Calculated properties

GaNiCoTa [F$\bar{4}$3m], on the lattice of TaCoNiAl by PET-OMat-S (machine-learned potential) => elastic constant C$_{11}$ 199.7 GPa, elastic constant C$_{12}$ 200.9 GPa, elastic constant C$_{44}$ 71.50 GPa
GaAsO3 [R3m] by HSE06 (remark: doubtful: the cell is unstable against strain in DFT) => elastic constant C$_{11}$ 232.0 GPa, elastic constant C$_{12}$ 132.1 GPa, elastic constant C$_{13}$ 30.75 GPa, elastic constant C$_{33}$ 129.9 GPa, elastic constant C$_{44}$ 5.41 GPa